First-principles data

crystal	symmetry	system	theory	proportion of lattice thermal conductivity due to intermode tunnelling at 300 K (Boltzmann transport, ML interatomic potential, modified mass for one element) [%]	4ph share of the total scattering rate of heat-carrying phonons at 300 K (phonon BTE with an ML potential, mass substitution on one element) [%]	phonon mean free path at 50% cumulative lattice thermal conductivity at 300 K (BTE, machine-learning potential, one element's mass changed) [nm]	lattice thermal conductivity along the a axis at 300 K from the Boltzmann transport equation using a machine learning interatomic potential, with the mass of one element altered [W/m·K]	BTE-calculated LTC along the b axis at 300 K using a machine-learned force field with one element assigned a different mass [W/m·K]	c-axis κ_L at 300 K (MLIP, phonon BTE, one element's mass modified) [W/m·K]
Ga2CdSiP4	I-42m	temperature: 300, mass of: Si, mass: 118.7	Boltzmann equation in PET-MAD, on a structure that the potential relaxed and DFT didn't, with Si's mass set to 118.7	0.24	12.0	399.8	27.27	27.27	23.40
WMgBa2O6	Fm-3m	temperature: 300, mass of: Mg, mass: 55.9	Boltzmann equation in PET-MAD, on a structure that the potential relaxed and DFT didn't, with Mg's mass set to 55.9	3.59	7.5	24.2	6.62	6.62	6.62
Li3Nb4Ru3RhSn4	P-43m	temperature: 300, mass of: Sn, mass: 72.6	Boltzmann equation in PET-MAD, on a structure that the potential relaxed and DFT didn't, with Sn's mass set to 72.6	4.08	3.8	40.2	6.37	6.37	6.37
BeAs2	C2/c	temperature: 300, mass of: Be, mass: 27.0	Boltzmann equation in PET-MAD, on a structure that the potential relaxed and DFT didn't, with Be's mass set to 27	0.79	6.4	205.6	30.82	30.44	24.91
VTaO5	Pmn21	temperature: 300, mass of: Ta, mass: 50.9	Boltzmann equation in PET-MAD, on a structure that the potential relaxed and DFT didn't, with Ta's mass set to 50.9	14.42	12.1	4.8	5.97	4.61	2.45
BiAlZnTe	R3m	temperature: 300, mass of: Al, mass: 114.8	Boltzmann equation in PET-MAD, on a structure that the potential relaxed and DFT didn't, with Al's mass set to 114.8	0.54	17.4	267.2	13.17	13.17	11.07
CdAs2	Pna21	temperature: 300, mass of: Cd, mass: 200.6	Boltzmann equation in PET-MAD, on a structure that the potential relaxed and DFT didn't, with Cd's mass set to 200.6	1.43	13.2	153.7	3.06	2.82	3.42
MgZnSiO4	Imma	temperature: 300, grain: 20, mass of: Zn, mass: 24.3	Boltzmann equation in PET-MAD, on a structure that the potential relaxed and DFT didn't, with Zn's mass set to 24.3	4.45	5.9	39.3	17.49	18.88	18.69